First-principles data

alpha-AlF3, Fe(i) by r2SCAN (remark: the guest may have taken a host atom's site; this charge state isn't settled) => minimum Fe–F interatomic distance in charge state +3 1.84 Å